Calculated properties

compound; functional; remark; 0 K thermochemical threshold energy [eV]
electron-impact fragmentation of GeCl2 gas into the cation GeCl⁺ and the atomic anion Cl⁻; ωB97M-V//ωB97X-D3(BJ); not checked against measurements; 7.79
reaction CrOBr2(g) + e⁻ → CrBr2⁻(g) + O(g); B2GP-PLYP-D3(BJ)//ωB97X-D3(BJ); "not checked against measurements; spin-contaminated"; 2.07
VOCl + O⁺ + 2e⁻ channel in the electron ionization of gas-phase VO2Cl; CCSD(T)//ωB97X-D3(BJ); "not checked against measurements; some of this molecule's thresholds have a large triples correction"; 19.32
the gas-phase dissociative ionization e⁻ + InH3(NHMe2) → InH3⁺ (as loosely held pieces) + HNMe2 + 2 e⁻; B2GP-PLYP-D3(BJ)//ωB97X-D3(BJ); not checked against measurements; 10.42